{"formula": "the product complex of the gas-phase ligand exchange TaBr5 + Al(CH3)3 → Ta(CH3)Br4 + Al(CH3)2Br", "case": "singlet", "xc": "ωB97X-D3(BJ)", "entropy difference ΔS vs. free reactants (298 K, 1 bar) [J/(mol K)]": -164.4, "d(Br–Al) of the additional bond between the reactants [Å]": 2.45, "MBO of the extra Br–Al bond between the two reactants": 0.57, "Hirshfeld charge of the first reactant fragment [e]": 0.07}
{"formula": "reactant complex of the gas-phase ligand exchange TiCpCl3 + BH3 → TiHCpCl2 + BH2Cl", "case": "S = 0", "xc": "ωB97X-D3(BJ)", "entropy difference ΔS vs. free reactants (298 K, 1 bar) [J/(mol K)]": -145.2, "Hirshfeld charge of the first reactant fragment [e]": 0.27}
{"formula": "reactant-complex minimum on the gas-phase potential energy surface for HfCl4 + cyclo[OSiH2OSiH2OSiH2OSiH2] → Hf(OSiH2OSiH2OSiH2OSiH2Cl)Cl3", "case": "singlet; second reactant: a molecular model of a siloxane ring of four Si; surface modeled: silica", "xc": "ωB97X-D3(BJ)", "entropy difference ΔS vs. free reactants (298 K, 1 bar) [J/(mol K)]": -179.0, "Hirshfeld charge of the first reactant fragment [e]": -0.07}
{"formula": "reactant complex of the gas-phase abstraction Cu(dmap)2 + H → Cu(CH3N(CH2)CH2CH(CH3)O)(dmap) + H2", "case": "singlet; dmap: 1-dimethylamino-2-propoxide", "xc": "ωB97X-D3(BJ)", "entropy difference ΔS vs. free reactants (298 K, 1 bar) [J/(mol K)]": -108.7, "d(Cu–H) of the additional bond between the reactants [Å]": 1.42, "MBO of the extra Cu–H bond between the two reactants": 0.82, "Hirshfeld charge of the first reactant fragment [e]": 0.05}
{"formula": "prereaction complex for gas-phase formation of WH(CH3O)(CO)5 from W(CO)5 and CH3OH by oxidative addition (OA)", "case": "S = 0", "xc": "ωB97X-D3(BJ)", "entropy difference ΔS vs. free reactants (298 K, 1 bar) [J/(mol K)]": -145.2, "Hirshfeld charge of the first reactant fragment [e]": -0.23}
{"formula": "reactant complex of the gas-phase oxidative addition Pt(CH3)2(cod) + HCl → PtH(CH3)2(cod)Cl", "case": "singlet; cod: 1,5-cyclooctadiene", "xc": "ωB97X-D3(BJ)", "entropy difference ΔS vs. free reactants (298 K, 1 bar) [J/(mol K)]": -125.1, "Hirshfeld charge of the first reactant fragment [e]": 0.07}
{"formula": "reactant complex of the gas-phase reaction Si(CH3)3(NHSi(CH3)3) + B(OH)(OSiH3)2 → Si(CH3)3(OB(OSiH3)2) + Si(CH3)3(NH2)", "case": "singlet; second reactant: a molecular model of boron's hydroxyl; surface modeled: silica", "xc": "ωB97X-D3(BJ)", "entropy difference ΔS vs. free reactants (298 K, 1 bar) [J/(mol K)]": -176.4, "Hirshfeld charge of the first reactant fragment [e]": 0.09}
{"formula": "reaction intermediate of Rh(CH2CHCH2)3 + AlCl3 → Rh(CH2CHCH2)2Cl + Al(CH2CHCH2)Cl2 (ligand exchange, gas phase)", "case": "S = 0, new bonds formed and old bonds not yet broken", "xc": "ωB97X-D3(BJ)", "entropy difference ΔS vs. free reactants (298 K, 1 bar) [J/(mol K)]": -177.8, "Hirshfeld charge of the first reactant fragment [e]": 0.33}
{"formula": "the product complex of the gas-phase abstraction Ru(dmpd)2 + OH → Ru(CH3C(CH2)CHC(CH2)CH2)(dmpd) + H2O", "case": "doublet; dmpd: 2,4-dimethylpentadienyl", "xc": "ωB97X-D3(BJ)", "entropy difference ΔS vs. free reactants (298 K, 1 bar) [J/(mol K)]": -106.3, "Hirshfeld charge of the first reactant fragment [e]": 0.17, "fragment spin population of reactant 1": 1.00}
{"formula": "intermediate of the gas-phase oxygen transfer WO3 + CO → WO2 + CO2", "case": "S = 0, new bonds formed and old bonds not yet broken", "xc": "ωB97X-D3(BJ)", "entropy difference ΔS vs. free reactants (298 K, 1 bar) [J/(mol K)]": -145.6, "d(W–C) of the additional bond between the reactants [Å]": 2.08, "MBO of the extra W–C bond between the two reactants": 0.92, "d(W–O) of the additional bond between the reactants [Å]": 3.20, "MBO of the extra W–O bond between the two reactants": 0.14, "Hirshfeld charge of the first reactant fragment [e]": 0.02}
{"formula": "reactant complex of the gas-phase oxidative addition Rh(C2H4)(acac) + HCl → RhH(C2H4)(acac)Cl", "case": "singlet; acac: acetylacetonate", "xc": "ωB97X-D3(BJ)", "entropy difference ΔS vs. free reactants (298 K, 1 bar) [J/(mol K)]": -135.0, "Hirshfeld charge of the first reactant fragment [e]": -0.17}
{"formula": "pre-reaction complex of the gas-phase ligand exchange MoO2Br2 + AlH(CH3)2 → MoH(O)2Br + Al(CH3)2Br", "case": "S = 0", "xc": "ωB97X-D3(BJ)", "entropy difference ΔS vs. free reactants (298 K, 1 bar) [J/(mol K)]": -182.7, "d(Mo–Al) of the additional bond between the reactants [Å]": 2.85, "MBO of the extra Mo–Al bond between the two reactants": 0.18, "d(O–Al) of the additional bond between the reactants [Å]": 1.95, "MBO of the extra O–Al bond between the two reactants": 0.48, "Hirshfeld charge of the first reactant fragment [e]": 0.09}
{"formula": "reactant complex of the gas-phase oxidative addition CoCp(CO) + CH3CH2I → Co(C2H5)CpI(CO)", "case": "spin triplet", "xc": "ωB97X-D3(BJ)", "entropy difference ΔS vs. free reactants (298 K, 1 bar) [J/(mol K)]": -154.1, "Hirshfeld charge of the first reactant fragment [e]": -0.21, "fragment spin population of reactant 1": 1.92}
{"formula": "an intermediate of the gas-phase ligand exchange AlH(CH3)2 + Zn(C2H5)2 → Al(C2H5)(CH3)2 + ZnH(C2H5)", "case": "singlet, with both the old and the new bonds", "xc": "ωB97X-D3(BJ)", "entropy difference ΔS vs. free reactants (298 K, 1 bar) [J/(mol K)]": -183.5, "d(Al–Zn) of the additional bond between the reactants [Å]": 2.52, "MBO of the extra Al–Zn bond between the two reactants": 0.20, "Hirshfeld charge of the first reactant fragment [e]": -0.13}
{"formula": "product complex of the gas-phase reaction Si(CH3)3(OCH3) + Si(NH2)4 → Si(CH3)3(NHSi(NH2)3) + CH3OH", "case": "singlet; second reactant: a molecular model of an amino group; surface modeled: silicon nitride", "xc": "ωB97X-D3(BJ)", "entropy difference ΔS vs. free reactants (298 K, 1 bar) [J/(mol K)]": -157.4, "Hirshfeld charge of the first reactant fragment [e]": -0.05}
{"formula": "prereaction complex for the ligand exchange WF6(g) + SiH3N(CH3)2(g) → W(N(CH3)2)F5(g) + SiH3F(g)", "case": "S = 0", "xc": "ωB97X-D3(BJ)", "entropy difference ΔS vs. free reactants (298 K, 1 bar) [J/(mol K)]": -191.2, "Hirshfeld charge of the first reactant fragment [e]": -0.19}